Calculated properties

bare Si(100) slab with p(2×2) dimer buckling, Cl atom (bonded to In) of intact adsorbed InCl3, surface coverage 0.85 nm⁻² / r2SCAN+rVV10 (remark: partly dissociated, with a bond stretched by over 18%; at best metastable, as a reacted form is lower) / bond length Cl-In: 2.34 Å / height above the adsorbate-free surface's top heavy atom: 4.1 Å